Computed values

Within PBEsol on HSE06 geometries, a pair made of a Si atom occupying an Al lattice site and a C atom occupying an Al lattice site in α-Al₂O₃ (charge +1, spin 1/2, about C3 symmetry, nucleus: Al with 6 O at 1.82 to 2.17 Å, 3.0 Å from the atom with the most spin, mean of 3 alike) (remark: the isotropic part lacks core polarization) is found to have an isotropic ²⁷Al hyperfine coupling a of 7.51 MHz and an axial ²⁷Al hyperfine coupling b (A∥ = a + 2b) of 1.28 MHz.
Within HSE06 hybrid DFT, a pair made of a Li atom occupying an Al lattice site and a Ge atom occupying an Al lattice site in wurtzite AlN (P6₃mc) (charge 0, spin 1/2, about Cs symmetry, nucleus: Al with 4 N at 1.87 to 1.91 Å, 1.89 Å from the atom with the most spin, mean of 2 alike) (remark: the isotropic part lacks core polarization) is found to have an isotropic ²⁷Al hyperfine coupling a of -27.0 MHz and an axial ²⁷Al hyperfine coupling b (A∥ = a + 2b) of 1.00 MHz.